First-principles data

Calculations on Ni₄ZnP₃ [Pm, No. 6] with DFT (r2SCAN) yield a shear elastic modulus of 64 GPa and a Young's modulus (Y) of 168 GPa.
With DFT (r2SCAN), we obtain for SrEuNb₂O₆ [Imm2, No. 44] a shear elastic modulus of 67 GPa and a Young's modulus (Y) of 179 GPa.